First-principles data

Within SevenNet-0 (machine-learned potential), CdSnSe [R3m] (remark: doubtful: it relaxed to a cell whose proportions differ from the given one's by over 8%) is found to have a volume of 30.6 Å³/atom.

Within revTPSS, Tl₃SbBr₆ [Fm3̄m, #225] is found to have a calculated band gap of 1.01 eV.